DFT results

Calculations on Sc_Ir in IrGe₄ (space group P3₁21, no. 152) (dopant: Sc, 16.7%) with HSE yield an electronic DOS in a window of about ±0.4 eV centered on the Fermi energy of 0.244 states/eV per atom. Calculations on In substituting for Ru in RuN2 (space group Pnnm) (1 in 8) with r²SCAN+SOC yield an electronic DOS in a window of about ±0.4 eV centered on the Fermi energy of 0.319 states/eV per atom. Calculations on neutral Au_Mg in Ca₃Mg₂Au₃ (space group P6₃/mcm, no. 193) (32-atom host supercell) with r²SCAN+SOC yield an electronic DOS in a window of about ±0.4 eV centered on the Fermi energy of 0.471 states/eV per atom. With HSE, we obtain for Co_Sn in Cu₃Sn (space group P6₃/mmc, no. 194) (1-in-6 replacement) an electronic DOS in a window of about ±0.4 eV centered on the Fermi energy of 0.230 states/eV per atom, a spin polarization near EF of -1.31 %, a total spin moment per cell of 2.076 μB and a maximum spin magnetic moment on a single atom of 2.028 μB. With LDA, we obtain for AlIn₂Ga₃As₂Sb₄ (space group C222, no. 21) an electronic DOS in a window of about ±0.4 eV centered on the Fermi energy of 0.401 states/eV per atom. Calculations on a neutral Ag vacancy in NbAgIn2 (space group P4/mmm) (32-atom cell) with HSE yield an electronic DOS in a window of about ±0.4 eV centered on the Fermi energy of 0.255 states/eV per atom. With r²SCAN+SOC, we obtain for neutral In_Ga in Zr₂InGa₂ (space group P4/mbm, no. 127) (30-atom host supercell) an electronic DOS in a window of about ±0.4 eV centered on the Fermi energy of 0.441 states/eV per atom. With HSE, we obtain for neutral Sb_Au in Ni₃AuSb₈ (space group R3̄, no. 148) (48-atom host supercell) an electronic DOS in a window of about ±0.4 eV centered on the Fermi energy of 0.330 states/eV per atom.